r2SCAN-L gives MgRhZn in I4/mmm a density of states within about 0.2 eV of the Fermi level of 0.438 states/eV per atom.
r²SCAN gives the intermetallic Hf₃FeRh₂ (101) surface in P4/mmm, No. 123 (11.9 Å thick layer) a density of states within about 0.2 eV of the Fermi level of 0.619 states/eV per atom, a spin polarisation near the Fermi level of 8.31 % and a largest spin moment on one atom of 1.562 μB.
HSE gives the intermetallic WCr₄ (110) surface in I4/m, No. 87 (13.7 Å thick layer) a density of states within about 0.2 eV of the Fermi level of 0.442 states/eV per atom.
HSE predicts that the intermetallic Pd₇Ag₆ (101̄1) surface in R3̄m, No. 166 (8.8 Å thick layer) has a density of states within about 0.2 eV of the Fermi level of 0.397 states/eV per atom.
r²SCAN predicts that the (11-20) surface of BaPdP in P63/mmc (6.2 Å film) has a density of states within about 0.2 eV of the Fermi level of 0.841 states/eV per atom.
GGA-PBEsol predicts that the intermetallic Ti₅MnIr₆ (001) surface in P2/m, No. 10 (6.6 Å thick layer) (remark: not the ground state) has a density of states within about 0.2 eV of the Fermi level of 0.731 states/eV per atom, a spin polarisation near the Fermi level of 19.57 % and a largest spin moment on one atom of 3.117 μB.
HSE gives Zr4SiC2P in P-6m2 a density of states within about 0.2 eV of the Fermi level of 0.278 states/eV per atom.
optPBE-vdW predicts that a (101̄0)-oriented film of palladium telluride (Pd₂Te₃) (thickness ≈ 11 Å, S substituted for the outermost Te) has a density of states within about 0.2 eV of the Fermi level of 0.455 states/eV per atom.
HSE predicts that the TaMo₃C₂N₂ (112̄0) surface in P6̄m2, No. 187 (7.2 Å thick layer) has a density of states within about 0.2 eV of the Fermi level of 0.312 states/eV per atom.
GGA-PBEsol gives the intermetallic Nb₂MoGa₂ (101) surface in P4/mbm, No. 127 (9.3 Å thick layer) a density of states within about 0.2 eV of the Fermi level of 0.664 states/eV per atom.
GGA-PBEsol predicts that the Heusler ScPd₂In (110) surface (9.2 Å thick layer) has a density of states within about 0.2 eV of the Fermi level of 0.493 states/eV per atom.
PBEsol+D3(BJ) predicts that the intermetallic Ca₃Sn (101̄1) surface in P6₃/m, No. 176 (12.4 Å thick layer) has a density of states within about 0.2 eV of the Fermi level of 0.625 states/eV per atom.
r²SCAN gives intermetallic Ta₃Ru₄Al in R3̄m, No. 166 a density of states within about 0.2 eV of the Fermi level of 0.755 states/eV per atom.
HSE gives Sc₂SbTe in P6₃/mmc, No. 194 a density of states within about 0.2 eV of the Fermi level of 0.484 states/eV per atom.
r²SCAN gives the (010) surface of LaZrNbN3 in P21/m (9.9 Å film) a density of states within about 0.2 eV of the Fermi level of 0.398 states/eV per atom.
DFT-LDA gives intermetallic NiCu₃Al₃ in R3m, No. 160 a density of states within about 0.2 eV of the Fermi level of 0.334 states/eV per atom.
SCAN+rVV10 predicts that a (100) slab of titanium vanadium tungsten nitride (TiV₂WN₂) in Imm2, No. 44 (7.9 Å thick layer) has a density of states within about 0.2 eV of the Fermi level of 0.674 states/eV per atom.
r2SCAN+SOC gives intermetallic Rh₃Sn in P6₃/mmc, No. 194 a density of states within about 0.2 eV of the Fermi level of 0.801 states/eV per atom.
r²SCAN gives the (10-10) surface of ZrNiGa in P-62m (5.9 Å film) a density of states within about 0.2 eV of the Fermi level of 0.961 states/eV per atom.
r²SCAN predicts that intermetallic Ta₅Rh₄Pt in P4/mmm, No. 123 has a density of states within about 0.2 eV of the Fermi level of 0.696 states/eV per atom.
TM predicts that the V-phase Sc₂AlSi₂ (100) surface (19.6 Å thick layer) has a density of states within about 0.2 eV of the Fermi level of 0.449 states/eV per atom.
HSE predicts that the (110) surface of Hf2ZrC3 in I4/mmm (6.9 Å film) has a density of states within about 0.2 eV of the Fermi level of 0.106 states/eV per atom.
GGA-PBEsol predicts that the (110) surface of HgSnBi2 in Fm-3m (10.8 Å film) (remark: doubtful) has a density of states within about 0.2 eV of the Fermi level of 0.528 states/eV per atom.
DFT-LDA gives a (110)-oriented film of ordered PdIn₀.₅Al₀.₅ (thickness ≈ 9 Å, Hf substituted for the outermost Al) a density of states within about 0.2 eV of the Fermi level of 0.605 states/eV per atom.